Calculated properties

Formula, Case, Theory, Remark, Result
pair of neutral Ba and Hg atoms in vacuum, "lowest electronic state found, head-on collision, by centre-of-mass energy", scalar-relativistic ωB97M-V, not checked against measurements, distance of closest approach (at 1 eV) 2.818 Å; distance of closest approach (at 3 eV) 2.384 Å; distance of closest approach (at 10 eV) 1.960 Å; distance of closest approach (at 30 eV) 1.628 Å; distance of closest approach (at 100 eV) 1.306 Å; distance of closest approach (at 300 eV) 1.046 Å
"m-phase ZrO2 (P21/c), uncompensated V_O site fraction 1.56%", "clamped to the polar phase's (111) plane at +2% biaxial strain, in its own lowest orientation, Zr32O63 cell", r2SCAN+rVV10, -, volume per cation site 33.86 Å³; mean in-plane stress (positive if tensile) -1.7 GPa
TiN(100) (clean surface), "WCl5 adsorbed on a full inhibitor layer of aniline (bound by aniline → C6H6N* + ½ H2; 4.5 per nm²), less one molecule per cell,, 1.78 nm² cell, gas at 10 Pa", transition-state theory on rev-vdW-DF2//r2SCAN+rVV10, "not checked against measurements; the adsorbed precursor is ionized, so this holds only at about one per cell; with estimated vibrations", "log10 of the equilibrium fractional coverage by the intact molecule, ignoring reactions (400 °C) -7.6"
"amorphous multicomponent oxide with In, Ga and Zn cations in a mole ratio of 2:1:1", "O atom (bonded to 2 In and 1 Zn; to 2 In and 2 Zn without the defect; 3.30 Å from the defect) at an O vacancy (charge +2; the missing O was bonded to 1 In, 1 Ga and 2 Zn; nearest metals Zn at 1.9 Å, In at 2.4 Å, Zn at 2.8 Å, Ga at 2.8 Å and Ga at 3.6 Å)", DFT-r2SCAN, "not checked against measurements; a learned potential made the glass; includes a lasting rearrangement of the glass; without the cell's charged background, about 0.2 eV higher per unit of positive charge; with the core hole its sign may differ", initial-state O 1s binding-energy shift (relative to its element's mean in the defect-free film) -0.44 eV; initial-state O 1s binding-energy shift (relative to the same atom without the defect) -0.56 eV
gas-phase dissociative electron attachment e⁻ + MoCp2F2 → MoCp2F + F⁻, -, ωB97M-V//ωB97X-D3(BJ), not checked against measurements, thermochemical threshold energy at 0 K 0.55 eV
gas-phase dissociative ionization e⁻ + InEt(hmds) → InEt + hmds⁺ (rearranged) + 2 e⁻, hmds: bis(trimethylsilyl)amido, r2SCAN-D4//ωB97X-D3(BJ), not checked against measurements, thermochemical threshold energy at 0 K 7.90 eV
"amorphous multicomponent oxide with In, Ga and Zn cations in a mole ratio of 5:1:6", "O atom (bonded to 1 In and 3 Zn at 1.92 to 2.18 Å), defect-free, quenched sample 2", r2SCAN with semicore states, such values missed their lab check; a learned potential made the glass, quadrupole coupling C_Q of ¹⁷O -2.27 MHz
amorphous In-Zn oxide (In:Zn = 1:2), "Zn atom (neighbours O at 1.90, 1.90, 2.00 and 2.05 Å; nearest metal Zn at 2.54 Å; 3.83 Å from the defect) at interstitial H (charge 0; as H on metal; nearest metals Zn at 2.2 Å, In at 2.5 Å, In at 2.6 Å, In at 2.9 Å and Zn at 3.0 Å)", HSE06 on r2SCAN geometries, a learned potential made the glass; the structure isn't a minimum in HSE06; the isotropic part lacks core polarization; this form is never the stable one in HSE06, isotropic ⁶⁷Zn hyperfine coupling 6.2 MHz; principal ⁶⁷Zn hyperfine value (smallest in size) 5.3 MHz; principal ⁶⁷Zn hyperfine value (middle in size) 5.5 MHz; principal ⁶⁷Zn hyperfine value (largest in size) 7.7 MHz